Task: estimate the r2SCAN meta-GGA result for a (100)-oriented film of Ni₅Pt₄ (~8 Å thick ({110} of the parent cubic lattice), outermost Ni replaced by Fe).
Answer: workfunction 4.35 eV

Q: What does DFT-LDA give for a (100)-oriented Pd₂PtLa₂ surface (space group Immm) (12.4 Å thick film)?
A: The workfunction is 3.50 eV.